crystal, symmetry, system, method, remark, E_surf [J m⁻²]
TaNb2C2 (11-20) surface, R-3m, film 4.7 angstroms in thickness, rev-vdW-DF2, doubtful: it includes the strain energy of another functional's geometry, 3.4
Sc4CoCu3 (110) surface, P4/mmm, film 6.7 angstroms in thickness, DFT (r2SCAN), doubtful, 1.5